First-principles data

## Si4O5N2/Si(001) interface, Si dangling bond (backed by three Si, a model of the Pb1 centre) with As in place of the Si near the interface, 1.1 Å from interface 2 on the Si side
r2SCAN results
remark: one site in one model; shallow levels aren't counted
charge state stable for all Fermi levels in the Si band gap: 0.00 e

## dangling Si bond with mixed Si2O back-bonding and added H, near the interface of Hf0.5Zr0.5O2/SiO2 on Si(001), distance from interface 4 0.5 Å, within Si, underside (001) face adjoining SiO2
HSE06 results
remark: one site in one model; shallow levels aren't counted; a lower structure may be missing
charge state stable for all Fermi levels in the Si band gap: 0.00 e